Calculated properties

Crystal & Space group & System & Functional & Remark & Result & measured \\
\hline
(20-1)-oriented C5 Y8 surface & C2/m & - & DFT-r2SCAN & - & specific surface energy 0.76 J/m² & - \\
Hf1 Sc1 Si2 & Amm2 & - & DFT-r2SCAN & - & E$_{form}$ -0.85 eV per atom & - \\
Cu1 Pb1 S3 Y1 & Pnma & - & DFT-r2SCAN & - & E$_{form}$ -1.31 eV per atom & - \\
2H-WTe2 & P63/mmc & - & r2SCAN+D4 & - & modulus of rigidity 30 GPa; Young's modulus 72 GPa & WTe2 (Pmn21): Young's modulus = 149.1 GPa (monolayer) \\
AlTaO4 & C2/m & - & DFT-r2SCAN & - & bulk elastic modulus 202 GPa & - \\
Hf5 N1 Si3 & P6$_{3}$/mcm & - & r2SCAN+rVV10 & - & modulus of rigidity 125 GPa; Young's modulus 302 GPa & - \\
Hf1 O4 V1 & P2/c & - & r2SCAN+U & - & theoretical density 7.90 g/cm^3; energy relative to the most stable decomposition products 13 meV per atom & - \\
Ga1 Li2 Rh1 & F-43m & - & DFT-PBEsol & - & E$_{form}$ -0.46 eV per atom & - \\
(102)-oriented Al4 Au3 La1 surface & P4/mmm & - & the study of adsorption in BEEF-vdW (on RPBE's structures) & - & Bayesian error estimate σ for the adsorption energy of hydrogen (BEEF-vdW) 0.09 eV; σ(E$_{ads}$) of CO from the BEEF-vdW ensemble 0.10 eV; BEEF-vdW error estimate for the adsorption energy of H relative to that of CO 0.11 eV & - \\
(210)-oriented cubic perovskite potassium tantalum oxide surface & - & - & r2SCAN+rVV10 & - & specific surface energy 1.44 J/m² & - \\
Ta2CuGa3 & P63/mmc & (10-10) surface & DFT-r2SCAN & - & specific surface energy 1.81 J/m² & - \\
(10-12)-oriented hafnium tin carbide MAX phase surface & - & - & DFT-r2SCAN & - & vacuum work function 3.67 eV & - \\
BiS2 & C2/m & - & r2SCAN+rVV10 & - & E$_{form}$ -0.37 eV per atom & - \\
(001)-oriented Cu8 Mo1 S12 Sn3 surface & P1 & - & DFT-r2SCAN & - & specific surface energy 0.20 J/m² & - \\
MgTiPt2 & Fm-3m & (110) surface & DFT-r2SCAN & - & vacuum work function 4.23 eV & - \\
(10-11)-oriented Ge1 Hf3 Os3 Sb2 surface & P-62m & - & DFT-r2SCAN & - & specific surface energy 1.39 J/m² & - \\
CsSbTe2 & R-3m & - & r2SCAN+rVV10 & - & bulk elastic modulus 30 GPa & - \\
(001)-oriented dicalcium manganate surface & I4$_{1}$/acd & - & DFT-r2SCAN & - & specific surface energy 0.88 J/m² & - \\
Nb3 Pd1 & Pm-3n & - & DFT-r2SCAN & - & cell volume per atom 17.3 Å^3/atom & - \\
Al2 Mg1 S2 Se2 & R-3m & - & DFT-HSE06 & - & calculated E$_{g}$ (direct) 3.32 eV; calculated E$_{g}$^SOC 3.26 eV & - \\
Ca1 F4 Mg1 & C2/c & - & DFT-r2SCAN & - & cell volume per atom 12.2 Å^3/atom & - \\
orthorhombic calcium metaplumbate & - & - & r2SCAN+rVV10 & - & calculated band-gap energy 1.25 eV & - \\
Mn1 Pd8 Te2 & C2/m & - & DFT-r2SCAN & - & particle elongation (Gibbs–Wulff construction) 1.09; Wulff shape flatness 1.76; Wulff area ratio A$_{hkl}$/A$_{total}$ for the dominant form 39.1 %; mean specific surface energy of the Wulff polyhedron 0.88 J/m²; 5 nm particle formation energy -0.193 eV per atom; sphericity (Wulff construction) 0.88 & - \\
N8 Re1 Ti15 & Imm2 & - & DFT-r2SCAN & - & magnetic moment 0.00 μB/atom & - \\
(211)-oriented Ag2 Be1 Sn1 Te4 surface & I-42m & - & r2SCAN+rVV10 & - & specific surface energy 0.41 J/m² & - \\
Ca1 Mo2 O4 & Pnma & - & r2SCAN+U & - & magnetic moment 0.00 μB/atom & - \\
(10-12)-oriented Fe3 Si1 Zr2 surface & P6$_{3}$/mmc & - & DFT-r2SCAN & - & vacuum work function 3.42 eV & - \\
In1 Ti2 V1 & Cmcm & - & r2SCAN+rVV10 & the magnetic order is undecided & max. atomic moment 1.87 μB; μ_0M_s 0.00 T; spin polarization ratio at the Fermi energy (absolute value) 0.00 %; energy of the lowest non-ferromagnetic order relative to the ferromagnetic state -2 meV per magnetic atom & - \\
Ga1 Zr35 & P-6m2 & without spin polarization & DFT-r2SCAN & - & cell volume per atom 23.2 Å^3/atom & - \\
K6 O7 Si2 & P2$_{1}$/c & - & DFT-r2SCAN & - & theoretical density 2.63 g/cm^3; energy relative to the most stable decomposition products -27 meV per atom; cohesive energy per atom 4.66 eV per atom & - \\
Cu7 F48 Pd1 Sb8 & C2/m & - & DFT-r2SCAN & - & E$_{form}$ -2.17 eV per atom & - \\
Bi2 Pt3 Sn1 & Cmcm & - & r2SCAN+rVV10 & - & calculated band-gap energy 0.00 eV & - \\